First-principles data

Within rev-vdW-DF2//r2SCAN+rVV10, the reaction N(surface) + 3 HCl(g) → 3 Cl(surface) + NH3(g) on formerly bare NbN(100) after exchanging 1.3 N per nm² for Cl at 3 Cl per N (0.78 nm² cell) (remark: not checked against measurements) is found to have a cumulative average reaction energy up to this coverage, starting from zero of -3.50 eV.
The reaction N-H* + HfI4 → N-HfI3* + HI (first ligand exchange) on β-Si3N4(0001) with 6.0 NH2 and 6.0 NH per nm² (1.50 nm² cell) was studied in r2SCAN+rVV10, where its interatomic distance of the newly created Hf-N bond in the reaction product equals 2.04 Å.
the reaction W(CO)6(g) + 2 (CH3)3CNH2(g) → W(s) + 11/4 CH3C(CH2)CH3(g) + 3 CO2(g) + N2(g) was studied in optB88-vdW//rev-vdW-DF2 (remark: this method missed its lab check, putting depositions too far uphill), where its ZPE-uncorrected reaction energy (electronic energies only) equals 0.12 eV, its reaction free energy ΔG(T = 200 °C, pi = 1 bar for each gas) equals -2.49 eV, its reaction free energy ΔG(T = 300 °C, pi = 1 bar for each gas) equals -2.98 eV and its reaction free energy ΔG(T = 400 °C, pi = 1 bar for each gas) equals -3.47 eV.
Ga/V co-substituted anatase TiO2 with 1 Ga and 1 V on the Ti sublattice per 16 f.u. (lowest arrangement found, stress-free, space group P1, the ideal anatase cell's axes a ≤ b) was studied in LDA (remark: not checked against measurements; the cell is polar, so this may be a frozen ferroelectric's response; includes local shifts around the defects), where its ionic contribution to the polarization based on formal charges equals 3.9 μC/cm2.
Within GGA-PBEsol, a substitutional niobium dopant (Nb(Co)) in fcc Co is found to have a site-projected magnetic moment at the solute, μ_solute of -0.4 μB and a ΔM_tot (defective minus pristine cell) of -5.8 μB.
Within LAK on r2SCAN geometries, an O atom (bonded to 1 In, 1 Ga and 1 Zn at 1.81 to 2.07 Å) in amorphous 1:3:6 indium-gallium-zinc oxide (defect-free, quenched sample 7) (remark: such values missed their lab check; a learned potential made the glass) is found to have an oxygen-17 quadrupolar coupling C_Q of 4.96 MHz.
An O atom (bonded to 3 In at 2.09 to 2.17 Å) in amorphous form of In2O3 (defect-free, quenched sample 5) was studied in r2SCAN with semicore states (remark: such values missed their lab check; a learned potential made the glass), where its oxygen-17 quadrupolar coupling C_Q equals 4.00 MHz.
Within harmonic transition-state theory on rev-vdW-DF2, the reaction Mo(acac)3* → Mo(acac)2* + acac* on Mo(110) precovered with 9.1 O per nm² (1.75 nm² cell, acac: acetylacetonate) (remark: this method missed its lab check on clean surfaces' barriers; a lower path may have been missed; may be too fast, as any rise to the separated fragments isn't counted) is found to have a log10 k_fwd (s⁻¹) at 200 °C of 10.7, a log10 k_fwd (s⁻¹) at 300 °C of 11.1, a log10 k_fwd (s⁻¹) at 400 °C of 11.4 and a decadic logarithm of the reactive sticking coefficient at 300 °C in the absence of blocking by the layer of 0.0.
Within r2SCAN+rVV10, a neutral B atom on Al's site in clean AlN(11-20) (1.07 nm² cell) (remark: this method missed its lab check) is found to have a segregation energy from the fifth atomic layer to the top atomic layer (negative if favourable) of -2.38 eV, a layer-5-to-layer-2 segregation energy, counting atomic layers (negative means favourable) of -0.30 eV, a segregation energy E_seg in the third atomic layer relative to the fifth (negative if favourable) of -0.02 eV and an E_seg, L5 → L4 (negative if favorable) of -0.08 eV.
Within r2SCAN+rVV10, one H2 molecule in amorphous ZrSiO4 (at one cell's bottleneck, in a ring of 3 Zr, 3 Si and 6 O atoms, centred 1.27 Å from the nearest atom of the undisturbed glass, closest contact H to O 1.94 Å) (remark: not checked against measurements; a learned potential made the glass; bonds of the glass change) is found to have a gas permeation barrier, taken as the maximum insertion energy along the easiest path through the glass with respect to the free gas of 1.35 eV, a diffusion energy barrier ΔE_diff (top of the easiest pathway through the glass, with the lowest-energy site as zero) of 1.41 eV and a ZPE-corrected minus uncorrected permeation barrier of 0.14 eV.
V_O defect in the interface region of a-HfO2 on a-In2O3 (5.4 Å into the amorphous HfO2 from interface 1, at a site bonded to 2 Hf) was studied in HSE (remark: one site in one model; one charge is only metastable; this method missed its lab check), where its Fermi level above the amorphous In2O3 VBM at which charge states +1 and 0 have equal formation energy equals 2.97 eV, its CTL (+1/0) depth below the a-In2O3 CBM equals -0.94 eV, its Fermi level above the amorphous HfO2 VBM at which charge states +1 and 0 have equal formation energy equals 3.23 eV and its CTL (+1/0) depth below the a-HfO2 CBM equals 2.32 eV.
Within harmonic transition-state theory on RPBE//rev-vdW-DF2, dissociation of adsorbed MoBr4 into MoBr3* and Br* on Si-terminated Mo3Si(110) bearing 7.4 CH3 per nm² (1.35 nm² cell) (remark: the layer has a lower arrangement that the search missed; the barrier may be far too high, as the top wasn't joined to the reactant; no saddle, as the path falls straight to the products; may be too fast, as any rise to the separated fragments isn't counted; the reactant is unbound in this method, so this means little) is found to have a log10 k_fwd (s⁻¹) at 200 °C of -26.0, a log10 k_fwd (s⁻¹) at 300 °C of -19.9 and a log10 k_fwd (s⁻¹) at 400 °C of -15.6.
Within PBE0-D3(BJ)//ωB97X-D3(BJ), the gas-phase ion-pair formation e⁻ + Hf(NMe2)(OH)3 → Hf(OH)3⁻ + NMe2⁺ (rearranged) + e⁻ (remark: not checked against measurements) is found to have a 0 K thermochemical limit for the reaction of 9.28 eV.
Within r2SCAN on r2SCAN+rVV10 geometries, an O vacancy at the 180° domain boundary on the (010) plane in polar Pca2₁ HfO2 (with the tetragonal pattern kept and the polar layers in register, at +1% biaxial strain across the polar axis, charge 0, defect at (0.25, 0.75, 0.25) of the non-polar parent's cell, 3-fold O site, one defect per 53 Å² of wall, wall moving with oxygen staying in its cation tetrahedron) (remark: not checked against measurements) is found to have a domain-wall step barrier through the defect, easier direction of 0.157 eV, a harder-direction activation barrier for a domain-wall step across the defect of 0.159 eV, an overall energy barrier for the domain wall to pass the defect, easier direction of 0.402 eV, a highest overall energy barrier for domain-wall motion past the defect in the harder direction of 0.402 eV and an energy barrier for moving the defect-free domain wall over the same wall area of 0.330 eV.
the AlI3* + CuI* → AlI4* + Cu* reaction on η2-phase CuAl(001) (Al/Cu-terminated, b < c < a) was studied in RPBE//rev-vdW-DF2 (remark: this method puts whole depositions too far uphill), where its ΔrE for separately adsorbed species equals 0.67 eV.
Within PBEsol ΔSCF on r2SCAN+rVV10 geometries, a surface Zn atom (bonded to 2 O, and to 2 F of the adsorbate; level with the adsorbate-free surface's top heavy atom) beside the adsorbed product of the step WF5* → WF4* + F* (earlier: WF6 dissociates at its bond to F) on wurtzite (B4) ZnO with a bare (10-10) surface (coverage 0.75 per nm²) (remark: its lab check passed, but had no case like this; the product may have lower forms) is found to have a binding energy offset of the zinc 2p3/2 photoemission peak from the substrate's own peak of 0.80 eV.
Within ωB97M-V/SMD//B3LYP-D4, the aqueous cleavage of the Si-N bond of Si(CH2SiH3)(OH)2-NHSiH3 (a cluster model of SiCN) by H2PO4⁻ (3 further explicit waters, etchant at 1 mol/L, associative path) (remark: this method missed its lab check; in ωB97M-V/SMD it lies below a neighboring minimum, so is no barrier from that side) is found to have a ΔG_TS2 relative to the free reactants (Si-N breaking, T = 25 °C) of 7.3 kJ/mol.
Iridium substituting for aluminum (Ir(Al)) in RuAl (space group Pm-3m) was studied in PBEsol on r2SCAN geometries (remark: not checked against measurements), where its Ir impurity formation energy, referenced to bulk Ir and bulk Al equals 2.14 eV.
C substituting for N near the Si3N4/GaN interfaces on both polar faces (3.9 Å into the GaN from interface 1, the Ga face, (0001), of GaN against Si3N4) was studied in HSE (remark: one site in one model; this method missed its lab check), where its (0/-1) charge transition level above the VBM of GaN equals 0.90 eV.
Within ωB97M-V//ωB97X-D3(BJ), the gas-phase abstraction Al(CH3CH(CH3)O)(CH3)2 + H → Al(CH3CH(CH3)O)(CH2)(CH3) + H2 is found to have a 298 K reaction enthalpy of -16.7 kJ/mol, a Gibbs free energy change for the reaction at 100 °C and 1 bar of -21.8 kJ/mol, a Gibbs free energy change for the reaction at 200 °C and 1 bar of -23.7 kJ/mol, a Gibbs free energy change for the reaction at 300 °C and 1 bar of -25.8 kJ/mol and a Gibbs free energy change for the reaction at 400 °C and 1 bar of -27.9 kJ/mol.
An O atom (bonded to 2 Ga and 1 Zn; 3.63 Å from the defect) at interstitial H (charge +1; as a hydroxyl; nearest metals Ga at 2.3 Å, Zn at 2.4 Å, Zn at 2.8 Å, Ga at 3.0 Å and Ga at 3.3 Å) in amorphous gallium zinc oxide with an atomic Ga:Zn ratio of 5:1 was studied in r²SCAN (remark: such values missed their lab check; a learned potential made the glass), where its oxygen-17 quadrupolar coupling C_Q equals 5.19 MHz and its asymmetry parameter η of the electric field gradient tensor equals 0.72.
Within ωB97M-V/C-PCM//B3LYP-D4, the Ge-Ge bond oxidation of GeH(OH)2-GeH3 (germanium cluster model) by H2O2 with HF in aqueous solution (3 further explicit waters, etchant at 1 mol/L, its parts already together, an alternative to the lowest path found, multistep oxidation) (remark: this method missed its lab check; ωB97M-V's barriers for Ge and SiGe are far above those from measured etch rates) is found to have a maximum Gibbs energy rise from the reactants or any minimum to a later transition state at 25 °C of 120.8 kJ/mol.
gaseous IrF3 (name: iridium trifluoride) was studied in G0W0@ωB97X-D3(BJ)//ωB97X-D3(BJ) (remark: not checked against measurements), where its negative of the energy of occupied level 1 relative to vacuum, counted from the highest, degenerate levels grouped equals 10.8 eV, its negative of the energy of occupied level 2 relative to vacuum, counted from the highest, degenerate levels grouped equals 10.9 eV, its negative of the energy of occupied level 3 relative to vacuum, counted from the highest, degenerate levels grouped equals 11.6 eV, its negative of the energy of occupied level 4 relative to vacuum, counted from the highest, degenerate levels grouped equals 11.7 eV, its negative of the energy of occupied level 5 relative to vacuum, counted from the highest, degenerate levels grouped equals 11.7 eV and its negative of the energy of occupied level 6 relative to vacuum, counted from the highest, degenerate levels grouped equals 14.5 eV.
Within HSE06 on r2SCAN geometries, an O atom (bonded to 2 Ga and 2 Zn; 2.93 Å from the defect) at interstitial H (charge -1; as a hydroxyl; nearest metals Ga at 2.5 Å, Zn at 2.6 Å, Ga at 2.7 Å, Zn at 2.7 Å and Zn at 2.7 Å) in amorphous gallium zinc oxide with an atomic Ga:Zn ratio of 1:2 (remark: such values missed their lab check; a learned potential made the glass; metals trap two of the electrons, and in HSE06 such forms are almost never as stable as charge +1) is found to have an oxygen-17 quadrupolar coupling C_Q of 4.62 MHz.